Computed values

1. indium antimonide-IV [Cmcm, no. 63]: r2SCAN-L N(E) within ~0.4 eV of EF 0.331 states/eV per atom
2. ordered Ge₁.₂₅Si₁.₇₅C [P1, no. 1], neutral vacant germanium site (site 4 of 5), calculated in a cell of 32 atoms: HSE06 N(E) within ~0.4 eV of EF 0.117 states/eV per atom
3. Ni₂ErP₂ [I4/mmm, no. 139]: HSE06 N(E) within ~0.4 eV of EF 0.216 states/eV per atom, spin polarisation in the vicinity of the Fermi level 1.43 %, highest spin moment of any atom 3.005 Bohr magnetons
4. Ru₂WNbO₈ [Pmmm, no. 47]: LAK N(E) within ~0.4 eV of EF 0.542 states/eV per atom
5. AlRh₄ [I4/m, no. 87], tin substituting for aluminum, with 25% tin: WC N(E) within ~0.4 eV of EF 0.996 states/eV per atom
6. In₃AuCa₃Ge₂ [P31m, no. 157], neutral gold antisite on the indium site, calculated in a cell of 27 atoms: r2SCAN N(E) within ~0.4 eV of EF 0.243 states/eV per atom
7. V₃NbTa₂N₆ [P-6, no. 174], neutral vacant nitrogen site, calculated in a cell of 36 atoms: r2SCAN N(E) within ~0.4 eV of EF 0.324 states/eV per atom
8. CsCl-type InRh [Pm-3m, no. 221]: PBEsol N(E) within ~0.4 eV of EF 0.473 states/eV per atom
9. WMoIrAg [Pmm2], neutral W-on-Ag antisite (next to 4 Ag, 6 Mo and 2 W), 32-atom cell: PBEsol N(E) within ~0.4 eV of EF 0.711 states/eV per atom
10. In₄Ni₂MgCa [Amm2, no. 38], zirconium substituting for calcium, 1 in every 4 substituted: HSE06 N(E) within ~0.4 eV of EF 0.335 states/eV per atom
11. SnPdMgLi [F-43m, no. 216]: PBEsol N(E) within ~0.4 eV of EF 0.267 states/eV per atom
12. TaTiGe [P31m, no. 157], neutral vacant titanium site, calculated in a cell of 27 atoms: r2SCAN N(E) within ~0.4 eV of EF 0.441 states/eV per atom
13. L10 FeNi, niobium substituting for iron, 1 in every 16 substituted: r2SCAN N(E) within ~0.4 eV of EF 0.609 states/eV per atom, spin polarisation in the vicinity of the Fermi level -50.37 %, total magnetic moment per cell 51.55 Bohr magnetons, highest spin moment of any atom 3.058 Bohr magnetons
14. NiSeS, nitrogen substituting for sulfur in a sheet, with 25% nitrogen: r2SCAN N(E) within ~0.4 eV of EF 0.567 states/eV per atom
15. BiIn₂Ag₉ [P4/mmm, no. 123], neutral vacant silver site (site 1 of 4), calculated in a cell of 24 atoms: r2SCAN N(E) within ~0.4 eV of EF 0.317 states/eV per atom
16. Sn₃AuNi [P2₁/c, no. 14]: HSE06 N(E) within ~0.4 eV of EF 0.361 states/eV per atom